First-principles data

Hf2Si2O5N2 glass, one Ar atom, at the minimum-energy site of one simulation cell, centre 2.55 Å from the closest atom of the guest-free glass, closest contact Ar···O = 2.77 Å by r²SCAN on r²SCAN+rVV10 geometries (remark: not checked against measurements; a learned potential made the glass) => incorporation energy relative to the isolated gas species (negative if bound) 1.18 eV
Mo3Al (Pm-3n), C trapped at a vacancy of Al, C next to 6 Mo, including the vacancy's formation, C taken from CH4 with release of H2, removed Al referred to the pure element by r²SCAN (remark: not checked against measurements) => solution energy without ZPE correction 5.78 eV, ZPE-corrected solution energy 5.16 eV
amorphous HfO2 with one added W atom, in charge state +2, E_F = (E_VBM + E_CBM)/2, averaged over the most favourable site per cell by DD-PBE0 on r²SCAN geometries (remark: not checked against measurements; a learned potential made the glass) => solution energy relative to a free tungsten atom -5.38 eV
MoSi2 (I4/mmm), zirconium substituting for silicon (ZrSi), chemical potentials bounded by the elemental phases or spontaneous vacancy formation, competing compounds not considered by optB86b-vdW on r²SCAN geometries (remark: not checked against measurements; may not be converged with the cell's size) => defect formation energy of dissolved Zr, Mo-rich chemical potentials, bulk Zr reference 1.13 eV, defect formation energy of dissolved Zr, Si-rich chemical potentials, bulk Zr reference 1.82 eV
Ta4N5 (I4/m), Os on N's site, the lowest of the inequivalent sites by PBEsol on r²SCAN geometries (remark: not checked against measurements) => defect formation energy of dissolved Os, chemical potentials set by bulk Os and N2 5.37 eV
V2AlC (P63/mmc), iron interstitial defect (Fe_i) by r²SCAN (remark: not checked against measurements) => heat of solution of Fe from bulk iron 3.12 eV
VN (P-6m2), germanium substituting for vanadium (Ge_V) by optB86b-vdW on r²SCAN geometries (remark: not checked against measurements) => solution energy of Ge relative to bulk Ge and bulk V 5.54 eV
RuSi (Pm-3m), tungsten substituting for silicon (WSi), chemical potentials bounded by the elemental phases or spontaneous vacancy formation, competing compounds not considered by r²SCAN (remark: not checked against measurements; may not be converged with the cell's size) => defect formation energy of dissolved W, Ru-rich chemical potentials, bulk W reference 2.56 eV, defect formation energy of dissolved W, Si-rich chemical potentials, bulk W reference 2.83 eV
TiSi2 (Cmcm), yttrium substituting for silicon (YSi), lowest-energy inequivalent site, rich limits bounded by the elemental phases or spontaneous vacancy formation, competing compounds not considered by r²SCAN (remark: not checked against measurements) => defect formation energy of dissolved Y, Ti-rich chemical potentials, bulk Y reference 1.51 eV, defect formation energy of dissolved Y, Si-rich chemical potentials, bulk Y reference 2.22 eV
Mo2C (Pbcn), nitrogen trapped by the molybdenum vacancy, N with 5 Mo in its first shell, host C relaxed away from lattice positions, Mo vacancy formation included, NH3 dissociating into dissolved N and free H2, elemental Mo reference by r²SCAN+rVV10 on rescaled r²SCAN geometries (remark: not checked against measurements) => solution energy without ZPE correction 3.14 eV, solution energy including r2SCAN zero-point energy 2.71 eV
V (Im-3m), chlorine interstitial defect (Cl_i), ground-state site, Cl–V coordination number 6, chlorine uptake from HCl with H2 evolution by PBEsol on rescaled r²SCAN geometries (remark: not checked against measurements; run without spin, though r2SCAN would give the crystal moments) => solution energy without ZPE correction 1.64 eV, solution energy including r2SCAN zero-point energy 1.67 eV
Ti2N (P42/mnm), rhenium substituting for titanium (ReTi) by optB86b-vdW on r²SCAN geometries (remark: not checked against measurements) => solution energy of Re relative to bulk Re and bulk Ti 1.74 eV
amorphous GeS2 with one added W atom, charge state q = 0, lowest-energy site per supercell, averaged over supercells by DD-PBE0 on r²SCAN geometries (remark: not checked against measurements; a learned potential made the glass; the guest binds to a flaw of the glass in some cells) => solution energy relative to a free tungsten atom -8.57 eV
Ta2C (P-3m1), palladium substituting for carbon (PdC), chemical potentials bounded by the elemental phases or spontaneous vacancy formation, competing compounds not considered by PBEsol on r²SCAN geometries (remark: not checked against measurements) => defect formation energy of dissolved Pd, Ta-rich chemical potentials, bulk Pd reference 4.76 eV, defect formation energy of dissolved Pd, C-rich chemical potentials, bulk Pd reference 6.76 eV
TaN (P-62m), Ge on N's site by optB86b-vdW on r²SCAN geometries (remark: not checked against measurements; may not be converged with the cell's size) => defect formation energy of dissolved Ge, chemical potentials set by bulk Ge and N2 7.15 eV
Ta4N3 (I4/mmm), cadmium interstitial defect (Cd_i), rock-salt (B1) derivative with ordered vacancies by optB86b-vdW on r²SCAN geometries (remark: not checked against measurements) => heat of solution of Cd from bulk cadmium 7.78 eV